DFT results

formula & symmetry & functional & result \\
\hline
tetragonal RhPt₂Zn₃ & P4/mmm, no. 123 & r²SCAN & elastic constant C11 218 GPa; elastic constant C12 204 GPa; elastic constant C13 170 GPa; elastic constant C33 268 GPa; elastic constant C44 99.8 GPa; elastic constant C66 105 GPa \\
MnSO4·H2O & C2/c & r2SCAN+U & elastic constant C11 126 GPa; elastic constant C12 58.8 GPa; elastic constant C13 34.3 GPa; elastic constant C22 62.4 GPa; elastic constant C23 24.5 GPa; elastic constant C33 60.0 GPa \\
monoclinic Ba₈Ni₆N₇ & C2/c, no. 15 & r²SCAN & elastic constant C11 83.9 GPa; elastic constant C12 42.5 GPa; elastic constant C13 41.2 GPa; elastic constant C22 87.3 GPa; elastic constant C23 44.6 GPa; elastic constant C33 123 GPa \\
triclinic K₆U₂Mo₄O₂₁ & P1̄, no. 2 & r²SCAN & elastic constant C24 -0.3 GPa; elastic constant C25 -2.5 GPa; elastic constant C26 -4.5 GPa; elastic constant C34 3.8 GPa; elastic constant C35 -5.7 GPa; elastic constant C36 1.2 GPa \\
trigonal Mg₃PtCu₂ & P3̄m1, no. 164 & r²SCAN & elastic constant C11 170 GPa; elastic constant C12 65.3 GPa; elastic constant C13 45.6 GPa; elastic constant C33 189 GPa; elastic constant C44 32.9 GPa; elastic constant C14 -28.6 GPa \\
orthorhombic GaSnON & Pca2₁, no. 29 & r2SCAN+rVV10 & elastic constant C44 17.6 GPa; elastic constant C55 56.3 GPa; elastic constant C66 8.3 GPa \\
triclinic C₉H₆S₂ & P1̄, no. 2 & r2SCAN+rVV10 & elastic constant C44 9.0 GPa; elastic constant C55 4.2 GPa; elastic constant C66 7.4 GPa; elastic constant C14 2.0 GPa; elastic constant C15 -0.6 GPa; elastic constant C16 -0.6 GPa \\
monoclinic C₃H₈NaO₆P & P2₁/c, no. 14 & r2SCAN+rVV10 & elastic constant C11 34.7 GPa; elastic constant C12 13.7 GPa; elastic constant C13 12.1 GPa; elastic constant C22 30.4 GPa; elastic constant C23 20.7 GPa; elastic constant C33 62.4 GPa \\
orthorhombic La₃PdZn₃ & Imm2, no. 44 & r²SCAN & elastic constant C44 11.1 GPa; elastic constant C55 1.7 GPa; elastic constant C66 22.4 GPa \\
RhPtIn4 & P4/mmm & r²SCAN & elastic constant C11 147 GPa; elastic constant C12 87.4 GPa; elastic constant C13 87.7 GPa; elastic constant C33 145 GPa; elastic constant C44 33.5 GPa; elastic constant C66 30.9 GPa \\
orthorhombic MgIrCu & Imma, no. 74 & r²SCAN & elastic constant C11 215 GPa; elastic constant C12 104 GPa; elastic constant C13 110 GPa; elastic constant C22 287 GPa; elastic constant C23 144 GPa; elastic constant C33 205 GPa \\
cubic Ta₃Fe₃N & Fd3̄m, no. 227 & r²SCAN & elastic constant C11 439 GPa; elastic constant C12 145 GPa; elastic constant C44 118 GPa \\
hexagonal LuNiAl & P6̄2m, no. 189 & r²SCAN & elastic constant C11 151 GPa; elastic constant C12 72.6 GPa; elastic constant C13 102 GPa; elastic constant C33 124 GPa; elastic constant C44 72.0 GPa \\
tetragonal Sr₂CuAgN & P4/mmm, no. 123 & r²SCAN & elastic constant C11 106 GPa; elastic constant C12 23.9 GPa; elastic constant C13 31.3 GPa; elastic constant C33 156 GPa; elastic constant C44 25.7 GPa; elastic constant C66 20.6 GPa \\
monoclinic TiSiTe₆ & C2/m, no. 12 & r2SCAN+rVV10 & elastic constant C44 27.7 GPa; elastic constant C55 7.7 GPa; elastic constant C66 11.4 GPa; elastic constant C15 0.6 GPa; elastic constant C25 -0.8 GPa; elastic constant C35 -3.7 GPa \\
orthorhombic YbAgGa₂ & Pnma, no. 62 & r²SCAN & elastic constant C11 120 GPa; elastic constant C12 54.5 GPa; elastic constant C13 47.0 GPa; elastic constant C22 128 GPa; elastic constant C23 50.8 GPa; elastic constant C33 129 GPa \\
rhombohedral ReCl₆ & R3̄, no. 148 & r2SCAN+rVV10 & elastic constant C15 0.1 GPa \\
triclinic C₂₆H₂₀N₄O₁₈Tb₂ & P1̄, no. 2 & r2SCAN+rVV10 & elastic constant C44 10.0 GPa; elastic constant C55 9.3 GPa; elastic constant C66 10.1 GPa; elastic constant C14 -1.3 GPa; elastic constant C15 -2.4 GPa; elastic constant C16 4.1 GPa \\
monoclinic Y₆BS₅ & C2/m, no. 12 & r²SCAN & elastic constant C11 169 GPa; elastic constant C12 46.3 GPa; elastic constant C13 62.1 GPa; elastic constant C22 169 GPa; elastic constant C23 61.5 GPa; elastic constant C33 151 GPa \\
Y3FeSe & P21/m & r²SCAN & elastic constant C11 79.3 GPa; elastic constant C12 46.5 GPa; elastic constant C13 32.1 GPa; elastic constant C22 117 GPa; elastic constant C23 28.7 GPa; elastic constant C33 101 GPa \\
tetragonal Ca₂Cu₃ZnP₄ & P4̄m2, no. 115 & r²SCAN & elastic constant C11 143 GPa; elastic constant C12 70.8 GPa; elastic constant C13 60.4 GPa; elastic constant C33 176 GPa; elastic constant C44 51.6 GPa; elastic constant C66 22.5 GPa \\
tetragonal Sr₃Sn₂ & P4₃2₁2, no. 96 & r²SCAN & elastic constant C11 54.3 GPa; elastic constant C12 19.6 GPa; elastic constant C13 18.8 GPa; elastic constant C33 66.5 GPa; elastic constant C44 24.4 GPa; elastic constant C66 9.4 GPa \\
Ca2Ni4SiP3 & P4mm & r²SCAN & elastic constant C11 236 GPa; elastic constant C12 47.5 GPa; elastic constant C13 80.3 GPa; elastic constant C33 214 GPa; elastic constant C44 91.3 GPa; elastic constant C66 52.3 GPa \\
Ba2PdPtBi4 & Amm2 & r2SCAN+rVV10 & elastic constant C44 22.7 GPa; elastic constant C55 17.2 GPa; elastic constant C66 20.1 GPa \\